Simulation summary

When Ca2Rh3Pt (space group R-3m) (at 5 GPa) is calculated with DFT-PBEsol, the average DOS within approximately ±0.2 eV of the Fermi level is 0.773 states/eV per atom.
We ran DFT-r2SCAN on SrCd4Mg (space group P4/mmm) and found that its average DOS within approximately ±0.2 eV of the Fermi level is 0.369 states/eV per atom.
When AgNiS2 (space group P63/mmc) (+2.25% biaxial strain in the (0001) plane) is calculated with MS2, the average DOS within approximately ±0.2 eV of the Fermi level is 0.669 states/eV per atom.
We ran WC on C2SiW (space group R3m, no. 160) (+1.6% uniaxial strain parallel to [1-100]) and found that its average DOS within approximately ±0.2 eV of the Fermi level is 0.401 states/eV per atom and its average Fermi velocity is 3.420 10⁵ m/s.
When Nb3Mo3PbGe (space group R3) (+1% uniaxial strain along [0001]) is calculated with r2SCAN+SOC, the average DOS within approximately ±0.2 eV of the Fermi level is 0.424 states/eV per atom.
When PbHgTe2 (space group P4/mmm) is calculated with vdW-DF-C09, the average DOS within approximately ±0.2 eV of the Fermi level is 0.506 states/eV per atom.
When HfTe6TiV (space group P3m1, no. 156) ((0001) plane strained biaxially by +0.8%) is calculated with TM, the average DOS within approximately ±0.2 eV of the Fermi level is 0.561 states/eV per atom, the degree of spin polarisation around EF is 43.65 % and the maximum atom-resolved spin moment is 1.501 μ_B.
When LaPbZn (space group P63mc, no. 186) is calculated with DFT (LDA), the average DOS within approximately ±0.2 eV of the Fermi level is 0.715 states/eV per atom.